{"formula": "α-cristobalite SiO2(101) with 4.9 single silanols per nm²", "case": "reaction O-Mo(NtBu)2(NMe2)* + H → O-Mo(NtBu)2(NMeCH2)* + H2 (hydrogen abstraction by a radical; following O-H* + Mo(NtBu)2(NMe2)2 → O-Mo(NtBu)2(NMe2)* + HNMe2; the grafted Mo is bonded to one O of the surface), 1.63 nm² cell", "xc": "HSE06-D3(BJ)//r2SCAN+rVV10", "remark": "not checked against measurements; no saddle was found", "overall activation energy, largest rise from any state to a later one, with desorption included [eV]": 0.07}
{"formula": "H-covered Si(111) with one adatom bound to each topmost Si", "case": "etch step (*Si)3SiH + CF3(g) → (*Si)3Si• + CHF3(g) (CF3• taking H), periodic slab with a lateral area of 1.15 nm²", "xc": "RPBE//r2SCAN+rVV10", "remark": "r2SCAN+rVV10 missed its lab check on barriers; no saddle was found; semilocal DFT tends to lower or remove radicals' barriers; the barrier from the intact adsorbed state is unknown", "overall activation energy (maximum energy rise from any state to any later state, desorption included) [eV]": 0.00}